DFT results

r2SCAN meta-GGA run on La segregated at the Σ5 (210)[001] symmetric tilt grain boundary in bcc Mo, most favorable segregation site, 1 solute per 0.89 nm² finished: closest La-Mo separation at the solute atom = 2.76 Å, net atomic charge of the La solute (Bader) = 0.83 e, Voronoi polyhedral volume of the La solute atom = 20.0 Å^3